{"compound": "orthorhombic gallium tantalum vanadium selenide (GaTa2V2Se8)", "space_group": "Imm2, orthorhombic", "method": "r2SCAN meta-GGA", "rate of change of the band gap with pressure [meV/GPa]": -18.5, "computed ∂E_g/∂(ln V) [eV]": 1.11, "computed hydrostatic deformation potential of the lowest direct gap (dE/d ln V) [eV]": 0.41, "d ln M/d ln V": 0.96, "inverse volume compressibility [GPa]": 59.9}
{"compound": "triclinic C10H10Cl6N2O2U", "space_group": "P-1, triclinic", "method": "r²SCAN+rVV10", "bulk modulus [GPa]": 14}
{"compound": "wolframite-type manganese molybdate", "method": "HSE06 hybrid DFT", "largest magnitude of the magnetisation integrated over one Mn-centred atomic sphere [Bohr magnetons]": 4.14}
{"compound": "Heusler Fe2CrGa", "method": "r2SCAN meta-GGA", "reflectivity at 450 nm [%]": 55, "reflectivity at 550 nm [%]": 55, "reflectivity at 633 nm [%]": 57, "reflectivity at 650 nm [%]": 57}
{"compound": "rhombohedral magnesium gallium chromium sulfide (Mg2Ga3CrS8)", "space_group": "R-3m, rhombohedral", "method": "r2SCAN meta-GGA", "Ga NQCC (absolute value) [MHz]": 3.86, "highest ν_NQR(Ga) [MHz]": 2.00, "principal EFG component V_zz at the Cr site [×10²¹ V/m²]": -0.79, "electric field gradient asymmetry η at the chromium nucleus": 0.00, "Cr NQCC (absolute value) [MHz]": 2.88, "highest ν_NQR(Cr) [MHz]": 1.44}
{"compound": "hexagonal magnesium aluminum germanide (Mg3Al4Ge2)", "space_group": "P-62m, hexagonal", "method": "r2SCAN meta-GGA", "real relative permittivity (n² − k²) at 633 nm": -3.9, "ε_2 at 633 nm": 46}
{"compound": "Sr6In2O", "space_group": "Fm-3m", "method": "r2SCAN meta-GGA", "electron occupation of the 5s subshell per indium atom": 1.7, "mean energy of the filled indium 5s states measured from the Fermi level [eV]": -4.83, "electron occupation of the 5p subshell per indium atom": 3.7, "mean energy of the filled indium 5p states measured from the Fermi level [eV]": -0.76, "electron occupation of the 2p subshell per oxygen atom": 5.4, "mean energy of the filled oxygen 2p states measured from the Fermi level [eV]": -4.78}
{"compound": "tetragonal intermetallic GdCu4Al8", "space_group": "I4/mmm, tetragonal", "method": "r2SCAN meta-GGA", "Fermi-level density of states [per eV per atom]": 0.25}